Calculated properties

amorphous HfO2 film surface with an areal OH density of 6.7/nm², reaction Hf(NMe2)4 → HfC8H24N4(H)* (in which the surface's O-H bond parts, with what it took from the surface in brackets; Hf(NMe2)4 = tetrakis(dimethylamido)hafnium) at a full inhibitor layer of butanoic acid (bound by nPrCOOH + OH* → C4H7O2* + H2O; 5.0 per nm²), less one molecule per cell,, 1.19 nm² cell by optB88-vdW//r2SCAN+rVV10 (remark: not checked against measurements; a product has no bond to the surface, and might desorb; one patch of a glass that a learned potential made) → ΔE_r for forming the adsorbed products from the non-interacting reactants -0.44 eV